| formula | case | theory | remark | Y-O bond length (min) [Å] | max. Y-O bond distance [Å] | bond length between surface Y and adsorbate Cl [Å] |
|---|---|---|---|---|---|---|
| hydroxylated bixbyite Y2O3(111), with 3.1 bridging OH per nm² | surface Y atom (bonded to 5 O, and to Cl of the adsorbate; 1.5 Å below the adsorbate-free surface's top heavy atom) beside reacted MoO2Cl2 (split into ClMoO2 (on O and Y) and Cl (on Y)), coverage 0.52 per nm² | r²SCAN+rVV10 | other products may be lower | 2.17 | 2.61 | 2.70 |